DFT results

1. WSb2O6 (P21): at 0 K, r2SCAN largest clamped electro-optic coefficient 12.91 pm/V, constant-strain EO figure of merit n³r in the most favorable direction 149.1 pm/V, maximum clamped n³r/ε (ε along the applied field) 6.86 pm/V
2. BaAcAgO3 (Pmmn): r2SCAN enthalpy of formation -2.43 eV per atom
3. Ti₂CO₂ (R3̄m, No. 166): vdW-DF3-opt2 enthalpy of formation -2.20 eV per atom
4. RbNaTiTe3 (Cmcm): r2SCAN+rVV10 density 3.99 g cm⁻³, energy above the lowest-energy combination of other phases 53 meV atom⁻¹, cohesive energy of the solid 3.38 eV per atom
5. LaNiIn₄ (Cmcm, No. 63): r2SCAN magnetic moment per atom 0.00 μ_B/atom
6. LiBe₃GaS₅ (P1, No. 1): r2SCAN density 2.69 g cm⁻³, cohesive energy of the solid 4.23 eV per atom
7. KWB₃O₈ (P1, No. 1): r2SCAN volume 13.8 Å³/atom
8. InCr3Se6 (R-3): r2SCAN max. atomic moment 2.98 μ_B, saturation magnetisation μ_0M_s 0.47 T, ferromagnetic stabilization energy relative to the lowest competing magnetic order 5 meV per magnetic atom
9. Cd₂GeS₄ (I4̄2m, No. 121): PBEsol, for one domain at 0 K magnitude of d_33 along [001] 0.0 pC/N
10. Na₅Li₄Ta₃S₁₂ (Pmn2₁, No. 31): r2SCAN magnetic moment per atom 0.00 μ_B/atom
11. LuCuZnIn (F4̄3m, No. 216): PBEsol resistivity of a square wire of width 8 nm at room temperature 20.8 micro-ohm cm
12. LaMgSnH (P6̄m2, No. 187): r2SCAN calculated band gap E_g 0.48 eV
13. Bi3OTe2 (P-3m1): r2SCAN+rVV10 magnetic moment per atom 0.00 μ_B/atom
14. GaSn₂TaO₆ (R3, No. 146): HSE06 calculated band gap E_g 3.48 eV
15. MgIn₂SnP₄ (I4̄, No. 82): r2SCAN+rVV10 calculated Kane parameter E_p for the transition across the lowest direct bandgap 6.07 eV, calculated energy of the absorption threshold above the fundamental gap 0.08 eV
16. AuIn₂ (Fm3̄m, No. 225): r2SCAN width of the spectral range with hyperbolic behavior 0.00 eV, CIELAB chroma 8, CIE 1976 lightness (L*) 88, CIELAB a* -5, b* value -6, smallest principal value of ħω_p 7.55 eV